When In2PSb (R3m) (-0.8% biaxial strain in the (11-20) plane) is calculated with DFT-PBEsol, the density of states within about 0.2 eV of the Fermi energy is 0.049 states/eV per atom, the energy relative to the unstrained structure is 1.171 meV/atom and the average of the two in-plane principal stresses (tension taken as positive) is -0.785 GPa. When CoIn3 (P63/mmc) is calculated with WC (remark: doubtful), the density of states within about 0.2 eV of the Fermi energy is 0.760 states/eV per atom. We ran DFT-PBEsol on Ni5FeSn2 (Amm2) (pressure: 15 GPa) and found that its density of states within about 0.2 eV of the Fermi energy is 0.730 states/eV per atom, its spin polarization around the Fermi energy is -36.62 % and its maximum atom-resolved spin moment is 2.147 Bohr magnetons. When ReCoGe2 (P21) is calculated with DFT-PBEsol (remark: doubtful), the density of states within about 0.2 eV of the Fermi energy is 0.430 states/eV per atom.